First-principles data

| formula | symmetry | system | theory | ΔE_sub [eV] |
|---|---|---|---|---|
| rhombohedral LaNiO3 | - | Li atom occupying a Ni lattice site, 1 out of 8 | HSE06 | -5.20 |
| AuInPt6 | #123 | Ag atom occupying a Pt lattice site (next to 4 Au and 8 Pt), 1 out of 24 | PBEsol | 0.19 |